First-principles data

At the r2SCAN+D3(BJ) level, InGaSe$_2$ (indium gallium selenide) in P3m1 (under +4.5% shear between [11$\bar{2}$0] and [0001]) shows an energy difference ΔE with respect to the unstrained lattice of 1.430 meV per atom and a shear stress σ$_s$ of 0.349 GPa. According to DFT-PBEsol, Cu$_2$GaBTe$_4$ in I$\bar{4}$ (+0.5% [100] uniaxial strain) has an energy difference ΔE with respect to the unstrained lattice of 0.114 meV per atom and a longitudinal stress in uniaxial tension (+) or compression (−) of 0.307 GPa.